Calculated properties

* B1 zirconium(IV) carbide: PW91 density of states within about 0.4 eV of the Fermi level 0.163 states/eV per atom
* VTaO4 in #65, (100) slab, 13.1 Å film: PBEsol surface energy 0.99 J/m²